Computed values

With r²SCAN, averaged at 300 K, we obtain for clinopyroxene CaZnGe2O6 (C2/c) a mean hole effective mass mh* of 4.62 m_e.
With a calculation of effective masses (r²SCAN on HSE06's structure, without spin-orbit coupling), we obtain for tetragonal SbBO4 (No. 82) a mean hole effective mass mh* of 5.09 m_e, an electron effective mass for density of states calculations of 0.61 m_e, a lightest principal electron mass of 0.56 m_e, a m*e along the heaviest axis of 0.66 m_e, a splitting between the lowest and next conduction bands at the conduction band minimum of 4.34 eV and a hole density-of-states effective mass of 14.41 m_e.
Calculations on cubic strontium tin sulfide (SrSnS2) (No. 227) with r²SCAN, averaged at 300 K yield a mean hole effective mass mh* of 0.71 m_e.
With r²SCAN, averaged at 300 K, we obtain for orthorhombic strontium palladium oxide (Sr2PdO3) (No. 71) a mean hole effective mass mh* of 1.76 m_e.
Calculations on trigonal samarium silver selenide (SmAgSe2) (No. 156) with r²SCAN+rVV10, averaged at 300 K yield a mean hole effective mass mh* of 0.82 m_e.
With a calculation of effective masses (r²SCAN on HSE06's structure, without spin-orbit coupling), we obtain for Zn2AsN3 (Cmc21) a mean hole effective mass mh* of 1.02 m_e, an electron effective mass for density of states calculations of 0.21 m_e, a lightest principal electron mass of 0.18 m_e, a m*e along the heaviest axis of 0.24 m_e, a splitting between the lowest and next conduction bands at the conduction band minimum of 2.35 eV and a hole density-of-states effective mass of 1.65 m_e.
With r²SCAN, averaged at 300 K, we obtain for rhombohedral YOCl a mean hole effective mass mh* of 2.38 m_e.
Calculations on rhombohedral lead bromide (PbBr2) (No. 166) with r²SCAN+rVV10, averaged at 300 K yield a mean hole effective mass mh* of 1.369 m_e.
Calculations on hexagonal ordered In0.5Ga0.5Se0.5S0.5 (No. 186) with r²SCAN, averaged at 300 K yield a mean hole effective mass mh* of 0.39 m_e.
Calculations on tetragonal Ba2MnZnSb2F2 (No. 115) with r²SCAN, averaged at 300 K yield a mean hole effective mass mh* of 0.93 m_e.
Calculations on monoclinic zirconium selenide (ZrSe3) (No. 11) with a calculation of effective masses (r²SCAN on HSE06+D3's structure, without spin-orbit coupling) yield a mean hole effective mass mh* of 0.51 m_e, a hole effective mass in the lightest direction of 0.20 m_e, a hole effective mass in the heaviest direction of 3.18 m_e, a hole density-of-states effective mass of 1.29 m_e, a vertical energy spacing from the valence band edge to the next band below of 0.24 eV and a smallest energy separation to the next band among states near the valence band maximum of 0.17 eV.
Calculations on tetragonal ZnGeN2 (No. 122) with r²SCAN, averaged at 300 K yield a mean hole effective mass mh* of 0.86 m_e.